Computed values

| crystal | symmetry | functional | result |
|---|---|---|---|
| CdClF | R-3m | rev-vdW-DF2 | E_f -1.76 eV/atom |
| SrGa2As2O7 | R32, #155 | G0W0@r2SCAN | minimum direct band gap E_g (G0W0 on r2SCAN) 6.79 eV; energy of the minimum direct gap above E_g in r²SCAN-based G₀W₀ 0.09 eV |
| SrGaGe | P-6m2, #187 | DFT (r2SCAN) | magnetization M 0.00 Bohr magnetons per atom |
| CaAs2O6 | P-31m, #162 | DD-r2SCANH with spin-orbit coupling | calculated E_gap 7.34 eV |